First-principles data

polar orthorhombic (Pca21) Hf0.5Zr0.5O2 with La on 6.25% of the cation sites, Gd on 6.25% of the cation sites and compensating vacancies on 3.12% of the O sites, stress-free, one quasi-random Hf14Zr14La2Gd2O62 cell; r2SCAN+rVV10; mean BEC of La: 4.27 e; mean BEC of Hf: 5.18 e; mean BEC of Zr: 5.28 e; mean BEC of Gd: 3.99 e; mean BEC of O: -2.63 e
m-Hf0.5Zr0.5O2 (space group P21/c) with substitutional La at 3.12% of cation sites and H at 1.56% of anion sites, stress-free, one quasi-random Zr16Hf15LaO63H cell; r2SCAN+rVV10; mean BEC of La: 4.17 e; mean BEC of Hf: 5.18 e; mean BEC of Zr: 5.25 e; mean BEC of O: -2.62 e; mean BEC of H: -0.94 e